- ReFe<sub>3</sub>Ge<sub>8</sub> (C222): SevenNet-0 (machine-learned potential) (remark: doubtful: it relaxed to a cell whose proportions differ from the given one's by over 8%) formation energy -0.05 eV atom⁻¹
- SnGeSi<sub>2</sub>O<sub>8</sub> (P3m1): revTPSS (remark: doubtful: it includes the strain energy of another functional's geometry) formation energy -2.04 eV atom⁻¹
- TaNi6Al (P63/mmc): GGA-PBE formation energy -0.42 eV atom⁻¹
- Dy<sub>6</sub>Mn<sub>7</sub>Al<sub>16</sub> (I4/mmm): GGA-PBE formation energy -0.32 eV atom⁻¹
- LaTiNSe<sub>2</sub> (I2<sub>1</sub>2<sub>1</sub>2<sub>1</sub>): MACE-MPA-0 (machine-learned potential) formation energy -1.45 eV atom⁻¹
- LiNbMoO<sub>6</sub> (R3): GGA-PBE formation energy -2.31 eV atom⁻¹
- ordered AlP<sub>0.375</sub>As<sub>0.625</sub> (Cm), ordered Cm structure with 54% unlike-atom pairs: PET-MAD-S 1.6 (machine-learned potential) formation energy -0.66 eV atom⁻¹
- LaSi<sub>2</sub>NbO<sub>8</sub> (I-4m2): GGA-PBE formation energy -2.75 eV atom⁻¹
- La<sub>2</sub>PtIn<sub>5</sub>Ga<sub>5</sub> (I-4m2): r²SCAN formation energy -0.47 eV atom⁻¹
- Ba<sub>2</sub>RuTaO<sub>6</sub> (P4/mmm): GGA-PBE (remark: doubtful: it includes the strain energy of another functional's geometry) formation energy -2.41 eV atom⁻¹
- Na<sub>3</sub>ZnYSe<sub>4</sub> (P-43m): GGA-PBE formation energy -0.97 eV atom⁻¹
- Cu<sub>2</sub>PtO<sub>2</sub> (C2/c): GGA-PBE (remark: doubtful: it includes the strain energy of another functional's geometry) formation energy -0.08 eV atom⁻¹